{"formula": "cation-codoped polar orthorhombic Hf0.5Zr0.5O2 containing La (12.5% of cation sites) and Nb (12.5% of cation sites)", "case": "relaxed lattice parameters and positions (zero stress), one Hf12Zr12La4Nb4O64 SQS, no configurational averaging", "xc": "r²SCAN+rVV10", "remark": "not checked against measurements", "a lattice parameter [angstrom]": 5.306, "unit-cell dimension along the b axis [angstrom]": 5.111, "c-axis lattice constant [angstrom]": 5.133}
{"formula": "Cl-terminated Si(100)-(2×1) (one Cl per dimer atom)", "case": "etch step (*O)(*Si)(*SiCl)SiCl + HCl(g) → (*Si)(*SiCl)SiCl2···*OH (HCl adding across the Si-O back bond; O inserted in one of its back bonds), 1.18 nm² surface cell", "xc": "transition-state theory on RPBE//r²SCAN+rVV10", "remark": "r2SCAN+rVV10 missed its lab check on barriers", "log₁₀ of the barrier-crossing rate (s⁻¹ per free site) from the gas phase at 25 °C and 1 Torr": -30.9, "log₁₀ of the barrier-crossing rate (s⁻¹ per free site) from the gas phase at 250 °C and 1 Torr": -16.6, "log₁₀ of the barrier-crossing rate (s⁻¹ per free site) from the gas phase at 600 °C and 1 Torr": -8.8}
{"formula": "α-cristobalite SiO2(101) with 4.9 single silanols per nm²", "case": "etch step (*O)3SiF + CHF3(g) → (*O)2SiF2 + *OCHF2 (CHF3 breaking the Si-O back bond), 1.63 nm² cell", "xc": "r²SCAN+rVV10", "Si-F distance at the transition state (a bond that the reaction forms) [Å]": 1.68, "O-C distance at the transition state (a bond that the reaction forms) [Å]": 2.43, "scissile F–C bond length in the transition structure [angstrom]": 2.32, "scissile Si–O bond length in the transition structure [angstrom]": 1.74}
{"formula": "aqueous Si–Si hydrolysis of the silicon model cluster SiH(SiH3)(OH)–SiH3", "case": "3 additional explicit water molecules, pure water, associative mechanism", "xc": "PBE0-D3(BJ)/SMD//B3LYP-D4", "remark": "this method missed its lab check; in ωB97M-V/SMD it lies below a neighboring minimum, so is no barrier from that side", "ΔG‡(TS1) relative to separated reactants (Si–O formation + 2 H transfers, 25 °C) [kJ mol⁻¹]": 79.6}
{"formula": "parallel bilayer of SnS2 with its upper layer shifted 5/6 of the cell's long diagonal from AbC CaB stacking", "case": "sites lettered from the bottom, anions in capitals, AbC AbC is at 1/3", "xc": "r²SCAN+rVV10", "remark": "not checked against measurements", "bilayer energy minus that of the AbC AbC stacking sequence [meV per unit cell]": 49.03, "vertical distance between the nearest atomic planes of adjacent layers [angstrom]": 3.494}
{"formula": "monoclinic HfO2", "sg": "P21/c", "case": "S on O's site, charge 0, at a 3-fold site of O, C1 symmetry, atom: the defect's S, with 3 Hf and 5 O as neighbours", "xc": "PBEsol at r²SCAN's lattice", "largest wavenumber from the one-atom partial Hessian (rest of the lattice frozen) [cm⁻¹]": 505}
{"formula": "isolated ZnO(11-20) slab of 10 cation planes built from the P6_3mc wurtzite phase", "case": "after adsorption of 3 H2O per 29 Å² on each of the two surfaces", "xc": "r²SCAN+rVV10", "remark": "not checked against measurements", "polar displacement in the middle of the film as a fraction of the bulk value, along the bulk displacement direction [%]": 100, "magnitude of the in-plane relative cation–anion displacement in the middle of the slab [angstrom]": 0.626, "magnitude of the out-of-plane cation–anion polar displacement at the film center [angstrom]": 0.000}
{"formula": "amorphous Si2N2O with 1.7 NH2, 3.4 OH and 3.4 NH per nm²", "case": "reaction O-H* + HfCp(NMe2)3 → O-Hf(C5H5)(NMe2)2* + HNMe2 (HfCp(NMe2)3 = (cyclopentadienyl)tris(dimethylamido)hafnium), 1.18 nm² cell", "xc": "HSE06-D3(BJ)//r²SCAN+rVV10", "remark": "r2SCAN+rVV10 missed its lab check on barriers; its edge-sharing tetrahedra may be unusually reactive; one patch of a glass that a learned potential made; the slab has a lower form", "surface reaction barrier starting from the adsorbed state [eV]": 0.11, "ΔE‡ relative to the separated reactants [eV]": -0.95}
{"formula": "the reaction CNC(CH3)NC* → CNC(CH2)NC* + H* on Rh(111)", "xc": "r²SCAN+rVV10//rev-vdW-DF2", "remark": "the same calculation in rev-vdW-DF2 missed its lab check; the slab's lower magnetic state isn't used", "ETS − EIS, with the adsorbed reactant as initial state [eV]": 1.51}
{"formula": "reduced-density amorphous InGaZnO4 (ρ = 4.75 g cm⁻³)", "case": "Ga atom (bonded to 4 O; 3.30 Å from the defect) at an O vacancy (charge +2; the missing O was bonded to 1 In and 1 Ga; nearest metals In at 2.4 Å, Ga at 2.5 Å, In at 3.0 Å, Ga at 3.3 Å and Zn at 3.3 Å)", "xc": "HSE06 on r²SCAN geometries", "remark": "such values missed their lab check; a learned potential made the glass; includes a lasting rearrangement of the glass", "⁷¹Ga C_Q [MHz]": 29.6}
{"formula": "polar orthorhombic HfO2 containing Zr on 25% of the cation sites in a planar arrangement, adjacent cation planes normal to the b axis being filled in turn", "case": "unstrained Hf24Zr8O64 supercell", "xc": "hybrid DFT (HSE06)", "theoretical VBM–CBM gap (counting any defect levels) [eV]": 5.83}
{"formula": "C at the coincidence interface of Ir(111) with N-terminated WC-type TaN(0001)", "case": "one solute atom per 1.02 nm², matched at 16:13 surface cells, rotated by 13.9°, TaN strained by 2.7% and 2.7%", "xc": "DFT (r2SCAN)", "remark": "not checked against measurements; an idealized interface, with no sites tried inside the TaN; the fracture surfaces are metastable", "free-surface segregation energy from an interstitial site in bulk Ir (negative if bound), solute on the TaN fracture surface [eV]": -0.91}
{"formula": "gas-phase reaction AsH2(NEtMe) → AsH + HNEtMe", "xc": "r²SCAN-D4//PBE0-D3(BJ)", "remark": "not checked against measurements; the products need a change of spin", "HTS − H_reactants at 298 K, single step [kJ mol⁻¹]": 160.1}
{"formula": "gas-phase reaction Al(CH3CH(CH3)O)(CH3)2 + cyclo[OSiH2OSiH2OSiH2] → Al(OSiH2OSiH2OSiH2OCH(CH3)2)(CH3)2", "case": "second reactant: a molecular model of a siloxane ring of three Si; surface modeled: silica", "xc": "ωB97X-D3(BJ)", "remark": "the new group bends back onto the metal, which a surface may not allow; the bond is only partly broken in the product", "partial charge on the product's aluminum atom (Hirshfeld scheme) [e]": 0.48, "partial charge on the reaction-site silicon of the product (Hirshfeld) [e]": 0.49}
{"formula": "TiF4 adsorbed on bare Ru(0001)", "case": "coverage 0.99 per nm², intact", "xc": "r²SCAN+rVV10", "remark": "this method missed its lab check", "adsorbate binding energy Eb (more negative = stronger binding) [eV]": -1.34}
{"formula": "tetragonal (P42/nmc) phase of Hf0.5Zr0.5O2 doped with Sr on 6.25% of cation sites, with 3.12% of the O sites vacant for charge compensation", "case": "in-plane lattice fixed to the polar phase's (111) plane at -2% biaxial strain, most stable orientation of this phase, one Hf15Zr15Sr2O62 special quasirandom structure", "xc": "r²SCAN+rVV10", "remark": "the tetragonal cell is distorted, and is tetragonal only on average", "Bader charge of Sr (average) [e]": 1.60, "Bader charge of Hf (average) [e]": 2.72, "Bader charge of Zr (average) [e]": 2.69, "Bader charge of O (average) [e]": -1.36}